RuCoNi in C2/m by vdW-DF-C09 → density of states within about 0.2 eV of the Fermi level 1.455 states/eV per atom, spin polarisation near the Fermi level -17.44 %, largest spin moment on one atom 1.398 μB
lanthanum scandium oxide in P3m1 by DFT-LDA → mean electron effective mass 0.94 electron masses
V3NbC4 in P4/mmm by MACE-MPA-0 (machine-learned potential) → shear modulus (Hill average) 186.2 GPa, Young's modulus (Hill average) 465.7 GPa, elastic constant C11 550.4 GPa, elastic constant C12 259.7 GPa, elastic constant C13 132.5 GPa, elastic constant C33 653.6 GPa
HfWTi2Si4 in Pm, +3% biaxial strain parallel to (001), zero out-of-plane strain by GGA-PBEsol → mean distance to the nearest neighbour 2.542 Å, shortest distance from Hf to its first shell of neighbours 2.674 Å, longest distance from Hf to its first shell of neighbours 2.832 Å